DFT results

compound	symmetry	functional	result
MgF2	C2/m	r2SCAN+rVV10	total magnetic moment per atom 0.00 μB/atom
CaKP	P4/nmm	PBEsol, harmonic	lowest Γ-point optical phonon frequency (PBEsol, negative if imaginary) 51 cm⁻¹; highest zone-centre vibrational frequency in PBEsol neglecting LO–TO splitting 254 cm⁻¹; lowest phonon frequency at cell-doubling q-points (PBEsol, negative if imaginary) -29 cm⁻¹; largest imaginary phonon frequency from PBEsol (shown as negative, 0 if none) -29 cm⁻¹; upper edge of the PBEsol phonon spectrum 303 cm⁻¹